Calculated properties

titania (space group Pbcn, orthorhombic), on the lattice of SnO2
functional: r2SCAN0
theoretical lowest direct bandgap: 4.642 eV
lab value: unstrained TiO2 (anatase, I41/amd): smallest direct gap 3.5 eV

Li2MgZrO4 (space group I-4m2, tetragonal)
functional: DFT-PBEsol
remark: without LO-TO splitting
ω_max(Γ): 539 cm-1

Sr2Cl2BrI (space group R3m, rhombohedral), +3.6% biaxial strain in the (0001) plane
functional: DFT-PBE
remark: doubtful
harmonic mean of the directional hole effective masses: 1.666 m_0

Mo2Si3C5 (space group P3m1)
functional: MACE-MPA-0 (machine-learned potential)
bulk modulus B: 171 GPa

cubic PbVO3
functional: LDA+U
density of states within about 0.2 eV of the Fermi energy: 0.292 states/eV per atom
spin polarization P close to the Fermi level: 100 %

Si2GeO6 (space group C222, orthorhombic), +2% biaxial strain in the (001) plane
functional: GLLB-SC
remark: doubtful
harmonic mean of the directional hole effective masses: 3.198 m_0

AuNiO2 (space group P-4m2, tetragonal), +3.6% uniaxial strain along [110]
functional: DFT-PBEsol
unit-cell edge length a: 2.938 Å
c-axis length: 11.01 Å
mass per unit volume: 10.07 g/cm^3
average nearest-neighbor distance ⟨d_NN⟩: 1.984 Å
minimum first-shell coordination distance d_min of Au: 2.144 Å
longest center-to-vertex distance in the Au coordination polyhedron: 2.148 Å

NaYZr2O6 (space group Fm-3m, cubic)
functional: DFT-PBE
conduction-band effective mass: 0.53 m_0

ScBP2 (space group P-3m1, trigonal)
functional: DFT (LDA)
density of states within about 0.2 eV of the Fermi energy: 0.474 states/eV per atom

SrCaRu2O6 (space group P4/mmm, tetragonal), at 8 GPa
functional: DFT (LDA)
remark: doubtful
total magnetic moment per atom: 0.1 μB per atom

Li6O2ClBr (space group P4/mmm), +2% biaxial strain in the (001) plane, other dimensions held
functional: DFT (LDA)
frequency of the lowest Γ-point optical mode (negative values denote imaginary frequencies): 107.2 cm-1

RhPtCu6 (space group P-6m2), +1% biaxial strain in the (10-10) plane
functional: SevenNet-l3i5 (machine-learned potential)
energy relative to the unstrained structure: 1.551 meV per atom
mean in-plane stress σ_∥ (positive = tensile): 1.982 GPa

Ga3PAs2 (space group P3m1)
functional: DFT-PBE
theoretical lowest direct bandgap: 0.522 eV

ordered ZnSe0.5Te0.5 (space group R3m, rhombohedral)
functional: DFT-PBE
bulk modulus B: 50 GPa

Pb3S2Se (space group I4/mmm), +2.4% biaxial strain in the (001) plane
functional: DFT-PBE
remark: without LO-TO splitting
ω_max(Γ): 189 cm-1

KCuH2O2 (space group C2, monoclinic)
functional: PBEsol+D3
conduction-band effective mass: 0.88 m_0

LiAgPtSn (space group F-43m, cubic)
functional: DFT (LDA)
remark: without LO-TO splitting
ω_max(Γ): 348 cm-1

ordered W0.5Mo0.5Te2, ultrathin sheet, -2% biaxial strain in its plane
functional: SevenNet-l3i5 (machine-learned potential)
frequency of the lowest Γ-point optical mode (negative values denote imaginary frequencies): 49.51 cm-1

Ga3Se2S (space group Cm, monoclinic)
functional: PET-OMAD-S+D3(BJ) (machine-learned potential)
enthalpy of formation: -0.6 eV per atom

YScAlN3 (space group C2/m, monoclinic), +2.4% uniaxial strain along [001]
functional: DFT-PBE
cell volume per atom: 12 Å^3/atom

CoNi2Cu2 (space group R3m)
functional: DFT-r2SCAN
total magnetic moment per atom: 0.6 μB per atom

magnesium selenide (space group P63mc, hexagonal)
functional: DFT-PBE
theoretical energy band gap: 2.5 eV
lab value: MgSe (zinc blende, F-43m): band gap 4.05 eV (300 K)

ordered Hf0.5Zr0.5Si2 (space group F222, orthorhombic)
functional: PET-OMat-S (machine-learned potential)
enthalpy of formation: -0.5 eV per atom

VO (space group I4/mmm)
functional: DFT-PBE
density of states within about 0.4 eV of the Fermi energy: 0.571 states/eV per atom
largest local magnetic moment (spin contribution): 1.749 μ_B